Computed values

Crystal	Space group	Theory	Result
Pd₆PtCu₅	Cmmm, no. 65	r2SCAN meta-GGA	unscreened plasma frequency 4.69 eV; root-mean-square Fermi velocity 4.01 ×10⁵ m/s; ρ0λ product 10.4 ×10⁻¹⁶ Ω m²; smallest principal plasma frequency 4.15 eV; ωp,max 4.99 eV; ρλ product along the best axis 9.14 ×10⁻¹⁶ Ω m²
MgPdAuSn	F4̄3m, no. 216	r2SCAN meta-GGA	volume-specific absorption cross-section σ_abs/V of a small sphere in H₂O (400–700 nm) 14 μm²/μm³; volume-specific absorption cross-section σ_abs/V of a small sphere in H₂O (700–1350 nm) 6.6 μm²/μm³
K2NaCaI5	Cmc21	r2SCAN+rVV10	Ca quadrupolar coupling constant CQ (absolute value) 0.878 MHz; max. NQR freq. (Ca) 0.175 MHz
Zr₂Au₃	P4/nmm, no. 129	r2SCAN meta-GGA	number of interstitial electrons per formula unit 0.09